HISS + transition-state theory with r2SCAN prefactors gives a-Ga-Zn-O (Ga:Zn = 1:2) containing an H_i defect (averaged across samples) (remark: a learned potential made the glass; the activation energy is too high, to judge by measurements) a base-10 logarithm of the defect diffusivity in cm²/s at 100 °C, Fermi energy at the conduction band edge, with trapping at charge -1 of -22.6, a base-10 logarithm of the defect diffusivity in cm²/s at 200 °C, Fermi energy at the conduction band edge, with trapping at charge -1 of -18.1 and a base-10 logarithm of the defect diffusivity in cm²/s at 300 °C, Fermi energy at the conduction band edge, with trapping at charge -1 of -15.2.
HSE06 predicts that F on the O site next to N on the O site in cubic scandium oxide (energetically preferred configuration in each charge state) (remark: the supercell may bias an open shell's anisotropy; not checked against measurements) has a shift of the defect formation energy on -1.5% hydrostatic volume change, q = +1, Fermi level pinned at the valence band maximum of 63 meV, a shift of the defect formation energy on +1.5% hydrostatic volume change, q = +1, Fermi level pinned at the valence band maximum of -63 meV, a formation energy shift for q = +1 at E_F = E_V under -2% in-plane biaxial strain on (001), energetically preferred orientation of 85 meV, a formation energy shift for q = +1 at E_F = E_V under +2% in-plane biaxial strain on (001), energetically preferred orientation of -51 meV, a strain-induced shift in formation energy for the lowest-energy defect orientation, uniaxial stress along [110], -1% strain, q = +1, E_F = E_VBM of 14 meV and a strain-induced shift in formation energy for the lowest-energy defect orientation, uniaxial stress along [110], +1% strain, q = +1, E_F = E_VBM of -20 meV.
RPBE//rev-vdW-DF2 gives an adsorbed hydrogen atom on a molybdenum (321) surface already carrying 2.4 cyclopentadienyl ligands per square nanometer (slab area 1.67 × 10⁻¹⁴ cm² per cell) (remark: the same calculation in rev-vdW-DF2 missed its lab check on clean surfaces; the layer has a lower arrangement that the search missed) a formation energy referenced to gas-phase H₂ of -0.53 eV.
r2SCAN+rVV10 gives WF₆ on the fully Ge–H terminated Ge(111) surface (associative (non-dissociative) adsorption at 0.80 nm⁻²) (remark: the gap nearly closes, so it's sensitive to the cell and method) a deformation energy of the substrate of 0.01 eV, a deformation energy of the adsorbate of 0.01 eV, an interaction energy of adsorbate and substrate frozen in their adsorbed geometries of -0.27 eV and a nonlocal dispersion contribution to the adsorption energy of -0.18 eV.
PBEsol on HSE06 geometries gives F on the O site next to a H interstitial in θ-alumina (space group C2/m) (charge -1, spin 1/2, on the O site with 3 Al at a mean 1.83 Å, about C1 symmetry, nucleus: Al with 4 O at 1.78 to 1.83 Å, 2.61 Å from the atom with the most spin) (remark: this charge is never the stable one; the isotropic part lacks core polarization) a ²⁷Al Fermi contact coupling A_iso of 183 MHz and a ²⁷Al anisotropic hyperfine constant b (A∥ = a + 2b) of 12.1 MHz.
r2SCAN+rVV10 predicts that a loss peak (mostly the O-H stretch of weakly hydrogen-bonded OH bonded to two Zn) in the infrared difference spectrum (after less before, reacting groups only, field normal to the surface, 20 cm-1 line width) of the step O-H* + O-MoO2Cl* → (O)2MoO2* + HCl (earlier: MoO2Cl2 binds at O-H and loses Cl as HCl) on a-InGaZnO₄ with 6.9 surface OH sites per nm² (computational cell 1.2 nm² in area) (remark: such values missed their lab check in r2SCAN+rVV10; one small patch, and a learned potential made the glass; the product may have lower forms) has a harmonic frequency of 3728 cm⁻¹.
HSE06 predicts that N on the O site in tetragonal hafnium silicate (space group I4₁/amd) has a nearest-neighbour distance d_NN of N (neighbour: Si), charge -1 of 1.64 angstrom and a displacement of N from the lattice site in charge state -1 of 0.05 angstrom.
r2SCAN molecular dynamics predicts that one impact of a neutral 15 eV Ar atom on initially bare W(110) after adding 14.2 O per nm² (incident along the normal, on a line that passes 1.43 Å from O 1.2 Å above the top and 1.75 Å from O 1.2 Å above the top, slab at 0 K) (remark: not checked against measurements; one trajectory, not a mean) has a number of slab bonds that remain broken of 0.00.